| formula | case | method | remark | shortest Si–Ni bond [Å] | maximum bond distance r$_{max}$(Si–Ni) [Å] | internuclear distance of the silicon-silicon bond [Å] | bond length between surface Si and adsorbate Cl [Å] |
|---|---|---|---|---|---|---|---|
| bare NiSi(010), in the setting Pnma, whose b is the shortest axis | surface Si atom (bonded to 4 Ni and Si, and to Cl of the adsorbate; 0.1 Å below the adsorbate-free surface's top heavy atom) beside intact adsorbed SiCl4, coverage 0.89 per nm² | r2SCAN+rVV10 | the thin slab distorts; the surface is metastable, as it has a lower form; at best metastable, as a reacted form is lower | 2.25 | 2.39 | 2.41 | 2.36 |